First-principles data

Task: estimate the r2SCAN+rVV10 result for Ni₂FeTaO₆ [R3, No. 146].
Answer: largest on-site spin moment 3.958 Bohr magnetons

Q: What does DFT-PBEsol give for a (001) slab of YScIr [Pnma, No. 62] (t_film = 8.6 Å)?
A: The calculated bandgap energy is 0.00 eV.

Task: estimate the MS1 result for Ti incorporated on the Sc sublattice (TiSc) (8-fold site) in Sc₅Si₃ [P6₃/mcm, No. 193] (1 of 30 replaced).
Answer: density of electronic states g(E) within roughly 0.4 eV on either side of the Fermi level 0.600 states/eV per atom

Task: estimate the DFT-r2SCAN result for Ga incorporated on the Sn sublattice (GaSn) in Ca₆SnO₈ [Fm3̄m, No. 225] (1 of 4 replaced).
Answer: energy of substitution 2.28 eV

Q: What does TM give for SrLaAl₂O₆ [P4/mmm, No. 123]?
A: The calculated bandgap energy is 0.00 eV.

Task: estimate the DFT-PBEsol result for K₃InBr₄ [I4/mmm, No. 139].
Answer: E_form -1.56 eV atom⁻¹

Task: estimate the optPBE-vdW result for Mo₃WSi₄Ge₄ [Immm, No. 71] (remark: doubtful: it includes the strain energy of another functional's geometry).
Answer: E_form -0.12 eV atom⁻¹

Task: estimate the DFT-r2SCAN result for a (100) slab of SrPtCuAs₂ [P4/nmm, No. 129] (t_film = 4.3 Å).
Answer: surface energy per unit area 0.75 J/m²